DFT results

With r2SCAN, we obtain for trigonal Hf₆N (P3̄1m) a modulus of the nitrogen nuclear quadrupole coupling e²Qq/h of 0.179 MHz and a highest pure quadrupole resonance frequency of nitrogen of 0.134 MHz. With r2SCAN, we obtain for tetragonal ZrCo₄Si₂ (P4₂/mnm) an ε_2^inter(3 eV) of 11 and an ε_2^inter(5 eV) of 8.8.